Computed values

Task: estimate the B3LYP-D4/C-PCM with no outer waters result for [Fe(C$_2$H$_3$N$_3$)$_2$(OH)(H$_2$O)$_3$]2+ (solvent: water) (octahedral, sextet, ligand bound by 2 ring N, protonated at ring N ×2; ligand, in any protonation state: 1,2,4-triazole).
Answer: maximum harmonic vibrational wavenumber 3816 1/cm

Task: estimate the B2GP-PLYP-D3(BJ)//ωB97X-D3(BJ) result for the gas-phase dissociative electron attachment e⁻ + Zr(GeH3)(NMe2)3 → Zr(GeH3)(NMe2)2 + NMe2⁻ (remark: not checked against measurements).
Answer: thermochemical reaction threshold ΔE(0 K) 3.71 eV

Q: What does PBE0-D4//rev-vdW-DF2 give for the sublimation 1/2 Ga2(C12H26N2O2)2(Me)2(s) → GaC13H29N2O2(g) (C12H26N2O2 has SMILES CN(C)CCN(CC(C)(C)[O-])CC(C)(C)[O-]) (molecular solid in P21/c, primitive cell of 2 formula units, assumed to pack like the corresponding aluminum compound) (remark: the same calculation in rev-vdW-DF2 missed its lab check on differences between like compounds)?
A: The vibrationless sublimation energy Δ$_{sub}$E at 0 K is 139.7 kJ/mol and the enthalpy of sublimation at 298 K, estimated as the static sublimation energy minus 2RT is 134.7 kJ/mol.

Task: estimate the r2SCAN + Landauer transport result for Mn at the coherent twin boundary of a Σ3 (111)[1$\bar{1}$0] symmetric tilt bicrystal of fcc Ir (Ir-site substitution, solute areal density 3.12 nm⁻²) (remark: this method missed its lab check on pure metals' clean boundaries; what a magnetic solute adds depends strongly on the functional; may not be converged).
Answer: solute-induced increase in specific grain boundary resistance 0.22 fΩ m², areal resistance 0.318 fΩ m², R̄ 37.6 % and Landauer conductance per unit area 1.181 ×10¹⁵ S/m²